Calculated properties

Task: estimate the rev-vdW-DF2//r2SCAN+rVV10 result for the reaction Zn* + CH3SH(g) → Zn(SCH3)* + H* (on O) at a top Zn atom (originally bonded to 3 O) on clean w-ZnO(101̄0) (1.34 nm² cell) (remark: not checked against measurements).
Answer: reaction energy of the ligand's uptake -1.86 eV